[r²SCAN] F-doped Σ5 (310)[001] symmetric tilt grain boundary of bcc Mo, 0.78 nm² per solute atom (remark: not checked against measurements): solute energy at the most stable free-surface site on either side of the fracture, relative to substitutional solution in bulk Mo (negative = segregates) = -5.72 eV
[r²SCAN] F at the coincidence interface of Mo(110) with N-terminated TiN(111), one solute atom per 0.98 nm², matched at 14:13 surface cells, rotated by 0.8°, TiN strained by 0.2% and -2.7% (remark: not checked against measurements; an idealized interface, with no sites tried inside the TiN; the fracture surfaces are metastable): E_seg^FS, solute from a bulk substitutional site in Mo to the Mo fracture surface (negative = binding) = -5.87 eV